First-principles data

According to r2SCAN, cubic Laves phase HfCo2 has a ρ of 12.04 g/cm³, an E_compound − E_competing phases of 22 meV atom⁻¹, a cohesive energy of the solid of 5.55 eV/atom and a density of states at the Fermi level of 0.43 per eV per atom.

According to r2SCAN, LaAuSn in Pnma has a shear elastic modulus of 33 GPa and an elastic modulus of 83 GPa.

At the r2SCAN level, LaY2Ge6 in P42/nmc shows a net magnetic moment μ of 0.00 μB/atom.

At the PBEsol level, ThRu2B2 in Fddd shows a cell volume per atom of 14.6 Å^3/atom.